DFT results

formula; case; theory; remark; result
the gas-phase reaction WF6 + C6H5OH → W(OC6H5)F5 + HF; "second reactant: a molecular model of a phenolic hydroxyl; surface modeled: an oxidised carbon mask, or a resist"; ωB97M-V//ωB97X-D3(BJ); not checked against measurements; "enthalpy change from reactants to products at 298 K -1.7 kJ mol⁻¹; Gibbs free energy of the products relative to the reactants at 100 °C and 1 bar 3.6 kJ mol⁻¹; Gibbs free energy of the products relative to the reactants at 200 °C and 1 bar 5.9 kJ mol⁻¹; Gibbs free energy of the products relative to the reactants at 300 °C and 1 bar 8.3 kJ mol⁻¹; Gibbs free energy of the products relative to the reactants at 400 °C and 1 bar 10.7 kJ mol⁻¹"
reaction of MoOCl4 with SiHCl3 to form MoO(SiCl3)Cl3 and HCl in the gas phase; -; PW6B95-D3(BJ)//ωB97X-D3(BJ); not checked against measurements; enthalpy change from reactants to products at 298 K 33.8 kJ mol⁻¹
gas-phase formation of Ti(OOH)Br3 and HBr from TiBr4 and H2O2 by protonolysis; -; ωB97M-V//ωB97X-D3(BJ); this method missed its lab check on transition metals' reaction enthalpies; "enthalpy change from reactants to products at 298 K -13.4 kJ mol⁻¹; Gibbs free energy of the products relative to the reactants at 100 °C and 1 bar -14.0 kJ mol⁻¹; Gibbs free energy of the products relative to the reactants at 200 °C and 1 bar -14.6 kJ mol⁻¹; Gibbs free energy of the products relative to the reactants at 300 °C and 1 bar -15.4 kJ mol⁻¹; Gibbs free energy of the products relative to the reactants at 400 °C and 1 bar -16.4 kJ mol⁻¹"
gas-phase reaction PtO2 → Pt + O2; -; optB88-vdW//PBE0-D3(BJ); "not checked against measurements; spin-orbit coupling is treated only roughly; a ground state's spin is unsure"; molar enthalpy of reaction at 298 K 388.5 kJ mol⁻¹
gas-phase reaction Se(NMe2)2 → SeH(NMe2) + MeN=CH2; -; CCSD(T)//PBE0-D3(BJ); not checked against measurements; reaction enthalpy change, ΔH_rxn (298 K) 48.9 kJ mol⁻¹
the gas-phase ligand exchange RhCl(CO)2 + AlH(CH3)2 → RhH(CO)2 + Al(CH3)2Cl; -; PBE0-D3(BJ)//ωB97X-D3(BJ); not checked against measurements; enthalpy change from reactants to products at 298 K -86.4 kJ mol⁻¹
gas-phase reaction Sn(OiPr)4 + H2S → Sn(OiPr)3(SH) + iPrOH; -; ωB97M(2)//PBE0-D3(BJ); not checked against measurements; reaction enthalpy change, ΔH_rxn (298 K) -27.6 kJ mol⁻¹
gas-phase reaction Rh(EtCp)(CO)2 → Rh(EtCp)(CO) + CO; -; ωB97M-V//PBE0-D3(BJ); "not checked against measurements; a ground state's spin is unsure"; molar enthalpy of reaction at 298 K 207.2 kJ mol⁻¹
gas-phase oxidative addition of NH3 to CoCl2 to form CoH(NH2)Cl2; -; CCSD(T)//ωB97X-D3(BJ); "the same calculation in ωB97M-V missed its lab check on transition metals' reaction enthalpies; a large T1 diagnostic; a species has a lower, rearranged form; a species is a high-lying doublet, not what would really form"; enthalpy change from reactants to products at 298 K 176.8 kJ mol⁻¹
gas-phase reaction SiMe3(OEt) + NH3 → SiMe2(NH2)(OEt) + CH4; -; ωB97M(2)//PBE0-D3(BJ); -; reaction enthalpy change, ΔH_rxn (298 K) -67.4 kJ mol⁻¹
gas-phase reaction CpH → Cp + H; -; ωB97M-V//PBE0-D3(BJ); -; molar enthalpy of reaction at 298 K 342.1 kJ mol⁻¹
the gas-phase reaction AlHI2 → AlI2 + H; -; ωB97M(2)//PBE0-D3(BJ); not checked against measurements; molar enthalpy of reaction at 298 K 336.0 kJ mol⁻¹